We ran DD-PBE0 on HSE06 geometries on a defect pair of Mg on the Hf site and Ti on the Hf site in hafnium dioxide (space group Pca2_1) (charge -1, spin 1/2, about C1 symmetry, nucleus: Hf with 7 O at 2.02 to 2.25 Å, 2.25 Å from the atom with the most spin) (remark: this charge is never the stable one; the electron may be partly the host's own) and found that its Voronoi spin population of the atom is -0.009 electrons.